crystal  system  functional  remark  adsorption energy (negative if bound) [eV]
Ru(acetylacetonato)3 on (10-15)-oriented Ru with predeposited Al at an areal density of 5.9 atoms/nm²  1.69 nm² cell, acac: acetylacetonate  rev-vdW-DF2  this method missed its lab check on clean surfaces  -2.84